In$_7$GaTe$_2$Se$_6$ (P3m1), neutral Ga antisite on the Se site (site 6 of 6), pure-element reservoirs, 48-atom supercell by rVV10 => defect formation energy 2.52 eV
Ti4N (Cmmm), neutral N interstitial, 30-atom cell, Ti-rich by r²SCAN => defect formation energy -0.16 eV
Sn2S3Te, neutral S vacancy (site 1 of 2) in a sheet, 36-atom cell, from the pure elements by DFT-LDA (remark: doubtful: it includes the strain energy of another functional's geometry) => defect formation energy 1.46 eV
MoCoGa (I4mm), neutral Co-site vacancy, pure-element reservoirs, 27-atom supercell by SevenNet-l3i5 (machine-learned potential) (remark: doubtful: it relaxed to a cell whose proportions differ from the given one's by over 8%) => defect formation energy 0.99 eV
Y$_3$Zn$_2$Al$_3$ (Cmcm), neutral Al antisite on the Y site (next to 5 Al, 6 Y and 4 Zn), pure-element reservoirs, 48-atom supercell by PET-OMat-S (machine-learned potential) => defect formation energy 1.15 eV
SnSi$_5$ (P3m1), neutral Si antisite on the Sn site (site 2 of 2), 36-atom cell, Sn-rich growth conditions by r²SCAN => defect formation energy -0.85 eV
Mo$_4$S$_7$Te (P3m1), neutral S-site vacancy (site 4 of 7), pure-element reservoirs, 36-atom supercell by HSE06+D3(BJ) (remark: doubtful: it includes the strain energy of another functional's geometry) => defect formation energy 4.00 eV
GaAl$_6$Sb$_7$ (R3m), neutral Sb-site vacancy (site 2 of 7), pure-element reservoirs, 42-atom supercell by DFT-LDA (remark: doubtful: it includes the strain energy of another functional's geometry) => defect formation energy 3.86 eV
Fe$_5$Co$_2$Ni (I4/mmm), neutral Fe-site vacancy (next to 8 Fe), pure-element reservoirs, 32-atom supercell by MACE-MPA-0 (machine-learned potential) => defect formation energy 1.79 eV
VRhSb (F$\bar{4}$3m), neutral Rh-site vacancy, pure-element reservoirs, 24-atom supercell by r²SCAN => defect formation energy 1.05 eV
MgPb$_3$Sn$_2$Se$_6$ (P3m1), neutral Mg antisite on the Sn site (site 1 of 2), pure-element reservoirs, 36-atom supercell by MACE-MPA-0 (machine-learned potential) => defect formation energy -1.37 eV
Sr2As (I4/mmm), neutral Sr vacancy (8-fold site), 30-atom cell, As-rich by PET-OMat-S (machine-learned potential) => defect formation energy -1.60 eV
La2Ir4GaAs3 (P-4m2), neutral La vacancy, 30-atom cell, from the pure elements by r²SCAN => defect formation energy 4.44 eV
SrMg7Al5 (Cm), neutral He interstitial, 26-atom cell, from the pure elements by r²SCAN => defect formation energy 1.84 eV
Ga$_4$N$_2$PAs (Cm), neutral N antisite on the P site, pure-element reservoirs, 32-atom supercell by HSE (remark: doubtful: it includes the strain energy of another functional's geometry) => defect formation energy 0.11 eV
La3Ti4O12 (Amm2), neutral La vacancy (site 1 of 3), 38-atom cell, from the pure elements by GGA-PBEsol => defect formation energy 7.24 eV